Task: estimate the r²SCAN result for SiC (polytype 4H, P63mc) with 7.6×10²⁰ cm⁻³ of Ti impurities at 1.56% occupancy of the C sublattice (ordered array of neutral impurities on quasi-cubic (k) sites, 4 nearest-neighbor Si, pure host's r2SCAN lattice, local symmetry C_1h, spin-orbit coupling neglected) (remark: not checked against measurements).
Answer: computed mean energy of the lowest impurity band in the gap above the valence band edge 1.06 eV, computed lower band edge of the lowest impurity band inside the band gap above the valence-band top 0.92 eV, computed lowest gap impurity band, upper edge above the VBM 1.20 eV, occupation of the lowest dopant-induced band in the gap 100 %, Ti weight of the lowest impurity band in the band gap 45 % and share of the lowest impurity band in the gap residing on Ti's neighboring atoms 23 %

Task: estimate the r²SCAN result for Ia-3 In2O3 with 9.5×10²⁰ Se atoms/cm³ occupying 2.08% of the O positions (periodic charge-neutral doping, pristine r2SCAN lattice constants, SOC not included) (remark: not checked against measurements).
Answer: computed mean energy of the lowest impurity band in the gap above the valence band edge 0.35 eV, computed lower band edge of the lowest impurity band inside the band gap above the valence-band top 0.20 eV, computed lowest gap impurity band, upper edge above the VBM 0.50 eV, occupation of the lowest dopant-induced band in the gap 100 %, Se weight of the lowest impurity band in the band gap 25 % and share of the lowest impurity band in the gap residing on Se's neighboring atoms 9 %